First-principles data

Q: What does HISS give for N on Si's site near the interface of Si4O5N2 on Si(001) (3.9 Å into the Si from interface 1) (remark: one site in one model; shallow levels aren't counted)?
A: The charge state of lowest formation energy with EF at the silicon valence band edge is 1 e and the thermodynamically stable charge state for EF at the Si CBM is -1 e.